Computed values

Calculations on scandium replacing titanium (Sc_Ti) in rutile (O2Ti) (charge -1) with r²SCAN (remark: such values missed their lab check, which had only other elements) yield an initial-state chemical shift of the Ti 2p binding energy with respect to the defect-free host, averaged over 2 atoms located 3.0 Å from the center of the defect of -0.18 eV and an initial-state chemical shift of the Ti 2p binding energy with respect to the defect-free host, averaged over 3 atoms located 3.5 Å from the center of the defect of -0.04 eV.